{"compound": "sodium adatom on copper (100)", "method": "RPBE", "remark": "the same calculation in r2SCAN+rVV10 missed its lab check on metal adatoms", "Ead, free-atom reference (negative for exothermic adsorption) [eV]": -1.616}
{"compound": "isolated Cu_ad on Co(0001) with a 1/4 ML S adlayer", "method": "RPBE", "remark": "the same calculation in r2SCAN+rVV10 missed its lab check on metal adatoms; the added element's arrangement is assumed", "Ead, free-atom reference (negative for exothermic adsorption) [eV]": -2.713}
{"compound": "single Cu atom adsorbed on a pseudomorphic Ta bilayer on Mo(110)", "method": "r2SCAN+rVV10", "remark": "this method missed its lab check on metal adatoms; the added element's arrangement is assumed", "Ead, free-atom reference (negative for exothermic adsorption) [eV]": -4.114}
{"compound": "individual Rh ad-atom on Rh(111) whose topmost layer has one in four atoms replaced by Ti", "method": "PBEsol", "remark": "the same calculation in r2SCAN+rVV10 missed its lab check on metal adatoms; the added element's arrangement is assumed", "Ead, free-atom reference (negative for exothermic adsorption) [eV]": -5.609}
{"compound": "Mo monomer on Ru(0001) with a quarter of the first-layer atoms replaced by Ni", "method": "RPBE", "remark": "the same calculation in r2SCAN+rVV10 missed its lab check on metal adatoms; the added element's arrangement is assumed", "Ead, free-atom reference (negative for exothermic adsorption) [eV]": -4.817}
{"compound": "single W atom adsorbed on a pseudomorphic Ta single layer on W(110)", "method": "r2SCAN+rVV10", "remark": "this method missed its lab check on metal adatoms; the added element's arrangement is assumed", "Ead, free-atom reference (negative for exothermic adsorption) [eV]": -5.810}
{"compound": "Ru monomer on Ta(110) with a quarter of the first-layer atoms replaced by Pt", "method": "RPBE", "remark": "the same calculation in r2SCAN+rVV10 missed its lab check on metal adatoms; the added element's arrangement is assumed", "Ead, free-atom reference (negative for exothermic adsorption) [eV]": -5.803}